Ba2Ir2Zn (Immm, orthorhombic) was studied in DFT (r2SCAN), where its formation enthalpy equals -0.3 eV per atom. Sn3STe4Se (P1) was studied in rVV10, where its average distance from Te to its 3 nearest neighbors equals 3.127 Å. Within hybrid DFT (HSE06), YAsV2O8 (I-4m2, tetragonal) is found to have an electron effective mass m* of 1.42 m_0. CsClF6 (R-3, rhombohedral) was studied in DFT (PBEsol) (remark: doubtful), where its cell volume per atom equals 18 A^3/atom. Within DFT (r2SCAN), VNb2Rh3 (P4/mmm) is found to have a ρ_calc of 10.15 g/cc, a mean nearest-neighbour distance of 2.684 Å, a lattice parameter a of 2.813 Å, a lattice parameter c of 11.28 Å and a ⟨dNN⟩ (V site, 12-fold coordination) of 2.664 Å. Within HSE12s, BaSn2 (P-3m1, trigonal) is found to have a calculated band gap of 0.0 eV. Within hybrid DFT (HSE06), TaRhCoZn (I-4m2, tetragonal) (under 20 GPa pressure) is found to have a frequency of the lowest Γ-point optical mode (negative values denote imaginary frequencies) of 170.2 1/cm. Within MS-B86bl, TiPt2 (I4/mmm, tetragonal) (in the unit cell of HfPt2) is found to have a calculated band gap of 0.0 eV. Heusler ZrRu2Sn (-0.5% (001) biaxial strain) was studied in DFT (r2SCAN), where its cell volume per atom equals 17 A^3/atom. Within DFT (PBEsol), La3As2S (Immm, orthorhombic) is found to have a formation enthalpy of -1.8 eV per atom. Within DFT (r2SCAN), Al3As2P (Imm2, orthorhombic) is found to have a hole effective mass mh* harmonically averaged over directions of 0.299 m_0. Within PET-OMAD-S (machine-learned potential), SrGe2Te3 (P-3m1, trigonal) (remark: without LO-TO splitting) is found to have an ω_max(Γ) of 155 1/cm.